formula; symmetry; method; result
WH2Br6; C2/c; r2SCAN+U+rVV10; c-axis electron effective mass 6.2 m0
C6H9N5Pd; P-1; r2SCAN+rVV10; "electron effective mass at 5° from the b axis 4.0 m0; electron effective mass at 7° from the normal to the ab plane 5.9 m0; m_e* (9° from a*) 19 m0"
PdSCl2; P-1; r2SCAN+rVV10; "electron effective mass at 8° from [1−10] 0.62 m0; electron m* at 7° relative to the c axis 2.5 m0; electron effective mass at 28° from [110] 16 m0"
Cu2Ti3O8; C2/m; r²SCAN; "m_e* (28° from a*) 3.0 m0; m_e*[010] 3.4 m0; electron m* at 28° relative to the c axis 18 m0"
KGdHgS3; Cmcm; r2SCAN+rVV10; "effective electron mass in the a direction 0.31 m0; c-axis electron effective mass 0.32 m0; m_e*[010] 0.53 m0"
Sc2In3PuTe6; C2/m; r2SCAN+rVV10; "m_e* (2° from a*) 3.6 m0; m_e*[010] 12 m0; electron m* at 2° relative to the c axis 12 m0"
Sr2Nb2O7; C2/m; r²SCAN; "effective electron mass in the a direction 0.98 m0; effective mass of electrons along the ab-plane normal 32 m0"
Li4PtRuO6; C2; r²SCAN; "effective electron mass in the a direction 3.3 m0; m_e*[010] 12 m0"